First-principles data

- HfO2 (space group Pca21), Al on Hf's site next to Y on Hf's site, in its lowest form at each charge: DD-r2SCAN (remark: not checked against measurements) lowest of the three principal elastic dipole components, charge -2, Fermi level pinned to the VBM (positive = lattice dilation) 0.6 eV, intermediate principal value of the elastic dipole tensor (positive = expansive) for charge state -2, Fermi level at the VBM 4.2 eV, highest elastic dipole principal value for the defect with charge -2, Fermi level at the top of the valence band (expansion positive) 17.1 eV
- gaseous triazole, name: 1,2,4-triazole: G0W0@ωB97X-D3(BJ)//ωB97X-D3(BJ) (remark: not checked against measurements) binding energy of the occupied level numbered 9 from the HOMO, degenerate sets counted once 20.6 eV, binding energy of the occupied level numbered 10 from the HOMO, degenerate sets counted once 21.3 eV, binding energy of the occupied level numbered 11 from the HOMO, degenerate sets counted once 26.4 eV, binding energy of the occupied level numbered 12 from the HOMO, degenerate sets counted once 28.0 eV, binding energy of the occupied level numbered 13 from the HOMO, degenerate sets counted once 33.1 eV
- Ga-Zn-O in the amorphous phase (Ga:Zn at. ratio 5:1), Ga atom (bonded to 4 O at 1.81 to 1.86 Å), defect-free, quenched sample 3: HSE06 on r2SCAN geometries (remark: such values missed their lab check; a learned potential made the glass) ⁷¹Ga QCC (C_Q) 13.1 MHz
- NiAl (space group No. 221), adsorbed O* on the (110) facet, unreconstructed, with the step along [1-11], on the vicinal (5 4 -1) surface with terraces 10.5 Å wide, one O per 9.9 Å of step, with O at the step, bonded to 1 Al of the step's edge, 1 Al of the terrace and 1 Ni of the step's edge: GGA-PBEsol vertical distance above the unrelaxed step edge 1.01 Å, Δx from the unrelaxed step edge (+x towards the lower terrace) -0.73 Å, shortest O-Al interatomic distance 1.80 Å